Computed values

[rev-vdW-DF2] *MoI4 → *MoI3 + *I on Mo3Si(110) (Si-terminated) (remark: it probably has a faster way to split): length of the breaking Mo-I bond in the transition state = 3.29 Å, rigid-slab imaginary frequency at the first-order saddle point, given as a positive number = 23 cm-1, Q_ads^TS (Bader, net) = -0.75 e, ZPE difference between transition state and initial state = -0.01 eV
[rev-vdW-DF2] fragmentation of surface-bound Mo(HI)(NH) into surface-bound Mo(NH) and HI on the (001) face of beta-Mo2N terminated by molybdenum and nitrogen: length of the breaking Mo-I bond in the transition state = 3.19 Å, rigid-slab imaginary frequency at the first-order saddle point, given as a positive number = 45 cm-1, Q_ads^TS (Bader, net) = -0.41 e, ZPE difference between transition state and initial state = -0.04 eV